We ran r2SCAN meta-GGA on cubic NbIrSi (space group F-43m) and found that its G_VRH is 92.58 GPa, its Young's modulus (Voigt–Reuss–Hill average) is 243.4 GPa, its elastic stiffness coefficient c11 is 313.3 GPa, its elastic stiffness coefficient c12 is 171.9 GPa, its elastic stiffness coefficient c44 is 110.9 GPa and its VRH Poisson's ratio is 0.315.